DFT results

ordered MgIn$_{1.5}$Ga$_{0.5}$O$_{4}$ (space group R-3m), -2.4% biaxial strain in the (11-20) plane / r²SCAN / E$_{strained}$ − E$_{unstrained}$: 12.06 meV atom⁻¹ / avg. in-plane stress (+ = tension): -6.635 GPa
PbSiO$_{3}$ (space group Pm-3m), -4.5% biaxial strain in the (001) plane / BLYP / E$_{strained}$ − E$_{unstrained}$: 31.33 meV atom⁻¹ / avg. in-plane stress (+ = tension): -10.97 GPa